Computed values

HfZr3CN3 (Amm2), -2.4% uniaxial strain along [001] by PBE => density of states within about 0.2 eV of the Fermi level 0.268 states/eV per atom, energy relative to the unstrained cell 11.96 meV/atom, uniaxial stress, positive in tension -13.64 GPa
cubic Al3YN4 (P-43m) by SevenNet-l3i5 (machine-learned potential) => formation energy -1.24 eV/atom
trigonal TiHfN2 (P3m1) by MACE-MPA-0 (machine-learned potential) => volume 10.7 Å³/atom
trigonal Ge2Au2Te5 (P3m1), P3m1 order with 43% unlike pairs by PBEsol => density 8.805 g/cm³, mean distance to the nearest neighbour 2.838 Å